First-principles data

crystal & space group & system & functional & remark & specific surface energy [J m-2] \\
\hline
Mo2RuNi & I4/mmm & (100) surface plane, 7.6 Å thin film & rMS-RPBEl & doubtful: it includes the strain energy of another functional's geometry & 3.00 \\
Mg2AuAg & Fm-3m & (110) surface, 13.8 Å film & r2SCAN+SOC & doubtful: it includes the strain energy of another functional's geometry & 0.97 \\
Mg3ZnO4 & P4/nmm & (100) surface, 7.5 Å film & SevenNet-l3i5 (machine-learned potential) & - & 1.87 \\
Sr2Ir2Si & C2/c & (010) surface, 9.2 Å film & vdW-DF-cx & doubtful: it includes the strain energy of another functional's geometry & 1.58 \\
Cd3Zn2S3Te2 & I-4m2 & (100) surface plane, 4.2 Å thin film & hybrid DFT (HSE06) & - & 0.24 \\
Ba3Y2O6 & I4/mmm & (101) surface plane, 4.3 Å thin film & DFT (r2SCAN) & - & 0.69 \\
Ir4Rh5Ni & P4/mmm & (110) surface plane, 3.8 Å thin film & DFT (r2SCAN) & - & 2.80 \\
Ti6Pb2O & P-3m1 & (10-10) surface plane, 10.3 Å thin film & vdW-DF2 & doubtful: it includes the strain energy of another functional's geometry & 0.88 \\